Computed values

Compound & System & Functional & Remark & Result \\
\hline
polar orthorhombic (Pca21) Hf0.5Zr0.5O2 with In on 3.12% of the cation sites and Ta on 3.12% of the cation sites & stress-free, one quasi-random Hf15Zr15InTaO64 cell, uniform polarization reversal with oxygen crossing the cation planes, through Pbcm & r2SCAN+rVV10 & not checked against measurements & switching barrier E_b 147.8 meV per formula unit; energy of the switched state referenced to the as-built state, dopants staying on the same sites 0.3 meV per formula unit; P_sp (half the switching charge along c) 67.6 μC/cm² \\
polar o-ZrO2 co-doped with cation-site Sc (12.5%) and anion-site F (6.25%) & stress-free, one quasi-random Zr28Sc4O60F4 cell, uniform polarization reversal with oxygen crossing the cation planes, through Pbcm & DFT-PBEsol & not checked against measurements & switching barrier E_b 117.4 meV per formula unit; energy of the switched state referenced to the as-built state, dopants staying on the same sites -0.1 meV per formula unit; P_sp (half the switching charge along c) 62.5 μC/cm² \\
polar orthorhombic (Pca21) HfO2 with Al on 6.25% of the cation sites, Ti on 3.12% of the cation sites and compensating vacancies on 1.56% of the O sites & stress-free, one quasi-random Hf29Al2TiO63 cell, uniform polarization reversal with oxygen crossing the cation planes, through Pbcm & DFT (r2SCAN) & not checked against measurements & switching barrier E_b 165.4 meV per formula unit; energy of the switched state referenced to the as-built state, dopants staying on the same sites 11.6 meV per formula unit; P_sp (half the switching charge along c) 76.2 μC/cm² \\
Hf0.5Zr0.5O2:Ca (Pca2₁, 9.38% cation-site substitution, 4.69% of O sites vacant for charge balance) & stress-free, one quasi-random Zr15Hf14Ca3O61 cell, uniform polarization reversal with oxygen crossing the cation planes, through Pbcm & DFT (r2SCAN) & not checked against measurements; a more distorted form of the stress-free polar phase is lower & switching barrier E_b 133.9 meV per formula unit; energy of the switched state referenced to the as-built state, dopants staying on the same sites -8.1 meV per formula unit; P_sp (half the switching charge along c) 72.2 μC/cm² \\
polar Pca2₁ Hf0.5Zr0.5O2 with cation-site fractions of 12.5% Lu and 12.5% Nb & stress-free, one quasi-random Hf12Zr12Lu4Nb4O64 cell, uniform polarization reversal through the tetragonal structure & HSE06 on r2SCAN+rVV10 geometries & not checked against measurements & switching barrier E_b 38.2 meV per formula unit \\
polar orthorhombic (Pca21) HfO2 & (011) film at -2% biaxial strain, uniform polarization reversal with the polar and spacer layers swapping roles & DFT (LDA) & not checked against measurements & switching barrier E_b 67.9 meV per formula unit; P_sp (half the switching charge along c) 60.5 μC/cm² \\
polar orthorhombic ZrO2 with Sn substituting for 25% of the cations & stress-free, one quasi-random Zr24Sn8O64 cell, uniform polarization reversal with the polar and spacer layers swapping roles & DFT-PBEsol & not checked against measurements & switching barrier E_b 21.0 meV per formula unit; energy of the switched state referenced to the as-built state, dopants staying on the same sites -3.0 meV per formula unit; P_sp (half the switching charge along c) 39.6 μC/cm² \\
polar orthorhombic (Pca21) ZrO2 with Si on 6.25% of the cation sites & (001) film at -3% biaxial strain, one quasi-random Zr30Si2O64 cell, uniform polarization reversal with oxygen crossing the cation planes, through Pbcm & DFT (r2SCAN) & not checked against measurements & switching barrier E_b 133.1 meV per formula unit; energy of the switched state referenced to the as-built state, dopants staying on the same sites 0.3 meV per formula unit; P_sp (half the switching charge along c) 70.8 μC/cm² \\